{"compound": "β-platinum diiodide", "space_group": "No. 14", "system": "+1.5% [100]/[010] shear strain", "method": "rev-vdW-DF2", "mean NN distance [Å]": 2.625, "min. I–1NN distance [Å]": 2.618, "maximum first-shell bond length around iodine [Å]": 2.660}
{"compound": "monoclinic TaSnS2Se2", "space_group": "No. 12", "system": "fixed TaPtS2Se2 cell", "method": "PBE+D3(BJ)", "mean NN distance [Å]": 2.513, "⟨d⟩ from the Sn site to its 6 NNs [Å]": 2.631}